Calculations on *Si2H6 + *I → *SiH3SiH2 + *HI on MoSi2(10-11) (hexagonal, Si-terminated) with harmonic transition-state theory on r2SCAN+rVV10//rev-vdW-DF2 (remark: the same calculation in rev-vdW-DF2 missed its lab check on barriers; a bond is so stretched that an adsorbate may be little more than its pieces; the surface itself rearranges) yield a lg(k_rev/s⁻¹) at 300 °C, site-normalised, unit coverages of 4.7.
With harmonic transition-state theory on RPBE//rev-vdW-DF2, we obtain for SiI3N(CH3)2* → N(CH3)2* + SiI3* on TiSi2(021) (C49, Si-term., a < c < b) (remark: the surface itself rearranges; an adsorbate has partly split; only an estimate, as no saddle converged) a lg(k_rev/s⁻¹) at 300 °C, site-normalised, unit coverages of -4.2.